Computed values

Crystal; Space group; Functional; Electronic dielectric constant; Phonon contribution to the static permittivity; Optical index n; Birefringence; Reflectance in the transparent region below the gap; Optical polarizability [Å³ per formula unit]
Sr4OBr6; P6_3mc; r2SCAN and r2SCAN+rVV10; 3.31; 4.78; 1.82; 0.008; 0.085; 32.7